Simulation summary

rhombohedral Bi8Rh8O27 [No. 160] / r2SCAN / density of states at the Fermi level with spin-orbit coupling 0.42 per eV per atom
rhombohedral Cs4Y3PaS8 [No. 166] / r2SCAN+rVV10 / density of states at the Fermi level with spin-orbit coupling 0.39 per eV per atom
orthorhombic SrLaPdPt [No. 38] / r2SCAN / density of states at the Fermi level with spin-orbit coupling 0.57 per eV per atom
tetragonal AgAu2AlTe4 [No. 121] / r2SCAN+rVV10 / density of states at the Fermi level with spin-orbit coupling 0.55 per eV per atom
monoclinic BaCaAu [No. 14] / r2SCAN / density of states at the Fermi level with spin-orbit coupling 0.76 per eV per atom
monoclinic Y2TaC2 [No. 15] / r2SCAN / density of states at the Fermi level with spin-orbit coupling 0.39 per eV per atom / cohesive energy with SOC 6.75 eV/atom
orthorhombic Ca3Ni2Sn7 [No. 65] / r2SCAN / density of states at the Fermi level with spin-orbit coupling 0.46 per eV per atom
monoclinic Ir2Al8Si [No. 12] / r2SCAN / density of states at the Fermi level with spin-orbit coupling 0.21 per eV per atom / cohesive energy with SOC 4.68 eV/atom